{"formula": "cubic SrF2 (strontium fluoride)", "sg": "Fm-3m", "case": "(110) facet, CaF2-type, 16.4 Å thick slab, stepped surface, surface cell 4.09 Å × 11.58 Å", "xc": "DFT (r2SCAN)", "remark": "on a k-mesh that may miss the band edges", "calculated slab band gap including surface states [eV]": 6.73}
{"formula": "hexagonal GaN (gallium nitride)", "sg": "P6_3mc", "case": "cleavage along a (10-10) plane decorated with Cu interstitials, wurtzite phase, Cu areal density 1.51 nm⁻² (1 per 4 in-plane primitive cells), neutral supercell, cleavage plane between atomic layers separated by 1.84 Å, mixed Ga/N termination on each side, Cu on the relaxed cleavage surface", "xc": "DFT (r2SCAN)", "remark": "on a k-mesh that may miss the band edges", "calculated slab band gap including surface states [eV]": 0.78}
{"formula": "amorphous SiO2 with free surface OH in reconstructed form, with HF added at 5.5 per nm²", "case": "recoil ejection of OSiF2(OH) from the surface, T = 0 K, supercell area 1.45 nm², outward normal recoil of the whole OSiF2(OH) species, with its O atom 2.54 Å deeper than the topmost atom and 1 O–Si bond to the surface", "xc": "DFT (r2SCAN)", "remark": "a learned potential made the glass; on a coarse k-mesh that may miss the band edges", "calculated bandgap (E_g) of the slab model before recoil momentum is imparted [eV]": 6.50}
{"formula": "(2×1)-reconstructed Si0.5Ge0.5(100) surface with every dimer atom capped by a single Cl", "case": "recoil ejection of SiCl from the surface, kick along the outward surface normal applied to SiCl as a unit, 2 Si-Si and 1 Si-Ge surface bonds, Si 2.10 Å beneath the topmost atom, 1.22 nm² supercell, T = 0 K", "xc": "DFT (r2SCAN)", "remark": "on a coarse k-mesh that may miss the band edges", "calculated bandgap (E_g) of the slab model before recoil momentum is imparted [eV]": 1.51}
{"formula": "hydrogen-terminated silicon (110) surface (one H per topmost atom) after uptake of 1.6 HF per square nanometer", "case": "recoil ejection of H from the surface, H recoil perpendicular to and away from the surface, site 0.71 Å below the outermost atom, 1 H–Si surface bond, cell area 1.25 nm², 0 K", "xc": "DFT (r2SCAN)", "remark": "on a coarse k-mesh that may miss the band edges", "calculated bandgap (E_g) of the slab model before recoil momentum is imparted [eV]": 2.13}
{"formula": "cubic AlP (aluminum phosphide)", "sg": "F-43m", "case": "(111) facet, relaxed 1×1 slab, thickness 19.0 Å, interlayer spacing at the cut 2.37 Å, one side Al-terminated and the other P-terminated", "xc": "DFT (r2SCAN)", "remark": "may depend on the slab's thickness; on a k-mesh that may miss the band edges", "calculated slab band gap including surface states [eV]": 0.00}
{"formula": "reconstructed a-Al2O3 surface with OH, further modified with 7.2 HCl per nm²", "case": "recoil ejection of HCl from the surface, centre-of-mass kick of HCl away from the surface along its normal, HCl not covalently bonded, Cl uppermost, 1.11 nm² cell, 0 K", "xc": "DFT (r2SCAN)", "remark": "a learned potential made the glass; on a coarse k-mesh that may miss the band edges", "calculated bandgap (E_g) of the slab model before recoil momentum is imparted [eV]": 4.50}